First-principles data

1. InGaZnO4 quenched into the amorphous state at 270 K ps⁻¹, O atom (bonded to 2 Ga and 1 Zn at 1.89 to 2.02 Å), non-defective cell, melt-quench realization 8: r2SCAN with semicore states (remark: such values missed their lab check; a learned potential made the glass) electric quadrupole coupling constant C_Q of the O-17 nucleus 4.89 MHz